Calculated properties

RbMn(CO$_3$)$_2$ in P-1 / r2SCAN+U / electrons per atom (filled shells, O 2p) 4.8 / band centre from the valence band top (filled shells, O 2p) -3.66 eV
YSc$_4$Mg$_2$ in Cmmm / r²SCAN / electrons per atom (filled shells, Y 4d) 2.4 / band centre from the Fermi level (filled shells, Y 4d) -0.96 eV / electrons per atom (filled shells, Sc 3d) 1.9 / band centre from the Fermi level (filled shells, Sc 3d) -0.85 eV
K3ReH6 in Fm-3m / r²SCAN / electrons per atom (filled shells, K 3p) 6.0 / band centre from the valence band top (filled shells, K 3p) -14.93 eV / electrons per atom (filled shells, Re 5d) 5.9 / band centre from the valence band top (filled shells, Re 5d) -2.43 eV / electrons per atom (filled shells, H 1s) 1.4 / band centre from the valence band top (filled shells, H 1s) -3.78 eV
Cs2Ni3Te4 in Fmmm / r2SCAN+rVV10 / electrons per atom (filled shells, Cs 5p) 6.0 / band centre from the valence band top (filled shells, Cs 5p) -9.39 eV / electrons per atom (filled shells, Ni 3d) 9.0 / band centre from the valence band top (filled shells, Ni 3d) -1.50 eV / electrons per atom (filled shells, Te 5s) 1.8 / band centre from the valence band top (filled shells, Te 5s) -11.63 eV
LaNi$_2$AsP in P4/nmm / r²SCAN / electrons per atom (filled shells, La 5d) 2.3 / electrons per atom (filled shells, La 4f) 0.2 / band centre from the Fermi level (filled shells, La 4f) -2.09 eV / electrons per atom (filled shells, Ni 3d) 8.9 / band centre from the Fermi level (filled shells, Ni 3d) -2.13 eV / electrons per atom (filled shells, As 4s) 1.6
Sr$_2$Rh$_3$AgSn$_4$ in P-4m2 / r²SCAN / electrons per atom (filled shells, Sn 5p) 2.9 / band centre from the Fermi level (filled shells, Sn 5p) -2.81 eV
Ni$_6$GaTe$_2$ in I4mm / r²SCAN / electrons per atom (filled shells, Ni 3d) 8.9 / band centre from the Fermi level (filled shells, Ni 3d) -1.86 eV / electrons per atom (filled shells, Ga 4s) 1.3 / band centre from the Fermi level (filled shells, Ga 4s) -7.70 eV / electrons per atom (filled shells, Ga 4p) 2.6 / band centre from the Fermi level (filled shells, Ga 4p) -4.12 eV
C$_{10}$H$_{12}$CuN$_8$O in P-1 / r2SCAN+rVV10 / electrons per atom (filled shells, N 2p) 3.3 / band centre from the valence band top (filled shells, N 2p) -4.91 eV / electrons per atom (filled shells, H 1s) 0.6 / band centre from the valence band top (filled shells, H 1s) -6.90 eV
LaRhPtGe$_2$ in P4/nmm / r²SCAN / electrons per atom (filled shells, La 5d) 2.1 / band centre from the Fermi level (filled shells, La 5d) -2.89 eV / electrons per atom (filled shells, La 4f) 0.2 / band centre from the Fermi level (filled shells, La 4f) -2.18 eV / electrons per atom (filled shells, Rh 4d) 8.4 / band centre from the Fermi level (filled shells, Rh 4d) -2.92 eV
Cs$_3$Tl$_2$PuO$_6$ in C2/m / r2SCAN+U / electrons per atom (filled shells, Cs 5p) 5.9 / band centre from the valence band top (filled shells, Cs 5p) -7.65 eV / electrons per atom (filled shells, Tl 6s) 1.8 / band centre from the valence band top (filled shells, Tl 6s) -3.19 eV / electrons per atom (filled shells, Tl 6p) 0.7 / band centre from the valence band top (filled shells, Tl 6p) -1.99 eV
ZrRuZn$_4$ in F-43m / r²SCAN / electrons per atom (filled shells, Zr 4d) 3.5 / band centre from the valence band top (filled shells, Zr 4d) -2.63 eV / electrons per atom (filled shells, Ru 4d) 7.7 / band centre from the valence band top (filled shells, Ru 4d) -2.12 eV / electrons per atom (filled shells, Zn 3d) 9.9 / band centre from the valence band top (filled shells, Zn 3d) -7.90 eV
Ba$_2$Au$_3$In$_6$ in P-62m / r²SCAN / electrons per atom (filled shells, In 5p) 2.2 / band centre from the Fermi level (filled shells, In 5p) -2.78 eV
Y$_3$MnAl$_3$Si$_2$ in P-62m / r²SCAN / electrons per atom (filled shells, Y 4d) 2.3 / band centre from the Fermi level (filled shells, Y 4d) -2.52 eV / electrons per atom (filled shells, Mn 3d) 5.7 / band centre from the Fermi level (filled shells, Mn 3d) -2.79 eV / electrons per atom (filled shells, Al 3p) 2.3 / band centre from the Fermi level (filled shells, Al 3p) -3.28 eV
V$_4$GaGeN$_2$ in P-6m2 / r²SCAN / electrons per atom (filled shells, Ge 4s) 1.5 / band centre from the Fermi level (filled shells, Ge 4s) -9.20 eV / electrons per atom (filled shells, Ge 4p) 2.9 / band centre from the Fermi level (filled shells, Ge 4p) -3.94 eV / electrons per atom (filled shells, N 2p) 4.1 / band centre from the Fermi level (filled shells, N 2p) -6.40 eV
Ti$_{13}$Co$_8$Al$_9$ in R3m / r²SCAN / electrons per atom (filled shells, Ti 3d) 2.9 / band centre from the Fermi level (filled shells, Ti 3d) -1.94 eV / electrons per atom (filled shells, Co 3d) 7.9 / band centre from the Fermi level (filled shells, Co 3d) -2.21 eV / electrons per atom (filled shells, Al 3p) 2.6 / band centre from the Fermi level (filled shells, Al 3p) -3.13 eV
CsTlNiBr$_6$ in P312 / r2SCAN+U+rVV10 / electrons per atom (filled shells, Cs 5p) 6.0 / band centre from the valence band top (filled shells, Cs 5p) -6.79 eV / electrons per atom (filled shells, Tl 6s) 1.1 / band centre from the valence band top (filled shells, Tl 6s) -5.64 eV / electrons per atom (filled shells, Tl 6p) 1.4 / electrons per atom (filled shells, Ni 3d) 8.3
BaLaPuO6 in P-31c / r2SCAN+U / electrons per atom (filled shells, Pu 6d) 1.6 / band centre from the valence band top (filled shells, Pu 6d) -2.91 eV / electrons per atom (filled shells, Pu 5f) 4.7 / band centre from the valence band top (filled shells, Pu 5f) -1.68 eV / electrons per atom (filled shells, O 2p) 4.6 / band centre from the valence band top (filled shells, O 2p) -1.75 eV
Zr$_6$PtSi$_2$ in P-62m / r²SCAN / electrons per atom (filled shells, Zr 4d) 3.1 / band centre from the Fermi level (filled shells, Zr 4d) -1.64 eV / electrons per atom (filled shells, Pt 5d) 8.7 / band centre from the Fermi level (filled shells, Pt 5d) -4.41 eV / electrons per atom (filled shells, Si 3p) 3.1 / band centre from the Fermi level (filled shells, Si 3p) -2.52 eV
FeGe in C2/m / r²SCAN / electrons per atom (filled shells, Fe 3d) 6.8 / band centre from the Fermi level (filled shells, Fe 3d) -2.87 eV / electrons per atom (filled shells, Ge 4s) 1.5 / band centre from the Fermi level (filled shells, Ge 4s) -9.31 eV / electrons per atom (filled shells, Ge 4p) 2.9 / band centre from the Fermi level (filled shells, Ge 4p) -4.15 eV
IrIn$_3$F in Cmmm / r2SCAN+rVV10 / electrons per atom (filled shells, F 2p) 5.6 / band centre from the Fermi level (filled shells, F 2p) -4.66 eV
Ca2InSbO6 in P21/c / r²SCAN / electrons per atom (filled shells, Sb 5p) 1.1 / band centre from the valence band top (filled shells, Sb 5p) -3.95 eV / electrons per atom (filled shells, O 2p) 5.1 / band centre from the valence band top (filled shells, O 2p) -1.55 eV
LaPtAl3 in Pnma / r²SCAN / electrons per atom (filled shells, Al 3p) 2.1 / band centre from the Fermi level (filled shells, Al 3p) -3.19 eV
Rh$_5$Zn$_2$Sn in I4/mmm / r²SCAN / electrons per atom (filled shells, Sn 5p) 2.5 / band centre from the Fermi level (filled shells, Sn 5p) -4.21 eV
GdMoN$_3$ in C2/c / r²SCAN / electrons per atom (filled shells, N 2p) 4.0 / band centre from the valence band top (filled shells, N 2p) -2.25 eV
Ti$_3$Pd$_4$As$_4$ in I-42m / r²SCAN / electrons per atom (filled shells, Ti 3d) 2.8 / band centre from the valence band top (filled shells, Ti 3d) -2.10 eV / electrons per atom (filled shells, Pd 4d) 9.1 / band centre from the valence band top (filled shells, Pd 4d) -4.04 eV / electrons per atom (filled shells, As 4s) 1.6 / band centre from the valence band top (filled shells, As 4s) -11.28 eV
Co$_2$IrGa in F-43m / r²SCAN / electrons per atom (filled shells, Ga 4p) 2.6 / band centre from the Fermi level (filled shells, Ga 4p) -4.52 eV
SrAgGa$_2$Sn in Imm2 / r²SCAN / electrons per atom (filled shells, Ag 4d) 9.8 / band centre from the Fermi level (filled shells, Ag 4d) -5.23 eV / electrons per atom (filled shells, Ga 4s) 1.2 / band centre from the Fermi level (filled shells, Ga 4s) -6.67 eV / electrons per atom (filled shells, Ga 4p) 2.4 / band centre from the Fermi level (filled shells, Ga 4p) -3.24 eV
SnSbTe4 in C2/m / r2SCAN+rVV10 / electrons per atom (filled shells, Te 5s) 1.9 / band centre from the Fermi level (filled shells, Te 5s) -11.14 eV / electrons per atom (filled shells, Te 5p) 4.2 / band centre from the Fermi level (filled shells, Te 5p) -2.70 eV
Bi12VO20 in I23 / r2SCAN+U / electrons per atom (filled shells, O 2p) 4.8 / band centre from the Fermi level (filled shells, O 2p) -5.39 eV
HfCrFeAl in F-43m / r²SCAN / electrons per atom (filled shells, Al 3p) 2.5 / band centre from the valence band top (filled shells, Al 3p) -2.77 eV
C$_5$H$_7$NO in P2$_1$/c / r2SCAN+rVV10 / electrons per atom (filled shells, N 2p) 4.0 / band centre from the valence band top (filled shells, N 2p) -5.65 eV
Sc$_7$Rh$_2$S$_2$ in Imm2 / r²SCAN / electrons per atom (filled shells, Sc 3d) 1.8 / band centre from the Fermi level (filled shells, Sc 3d) -1.89 eV / electrons per atom (filled shells, Rh 4d) 8.4 / band centre from the Fermi level (filled shells, Rh 4d) -2.94 eV / electrons per atom (filled shells, S 3p) 4.8 / band centre from the Fermi level (filled shells, S 3p) -5.19 eV